[r²SCAN] low-density a-InGaZnO4 (ρ = 4.75 g/cm³), O atom (bonded to 4 Zn; 3.39 Å from the defect) at an O vacancy (charge 0; the missing O was bonded to 1 In and 3 Zn; nearest metals Zn at 1.6 Å, In at 1.6 Å, Zn at 2.3 Å, Zn at 3.0 Å and Zn at 3.1 Å) (remark: not checked against measurements; a learned potential made the glass; includes a lasting rearrangement of the glass; with the core hole its sign may differ): initial-state chemical shift of the O 1s binding energy from its mean in the defect-free film = 0.07 eV, O 1s binding energy shift in the initial-state approximation, relative to the same atom without the defect = 0.04 eV